Calculated properties

Within DFT-r2SCAN, Al3GaN4 (Pm) ((010) plane strained biaxially by +2%) is found to have a hole mass (harmonic mean over directions) of 0.686 m_e, an energy relative to the unstrained cell of 11.30 meV/atom and a mean in-plane stress, positive in tension of 8.392 GPa.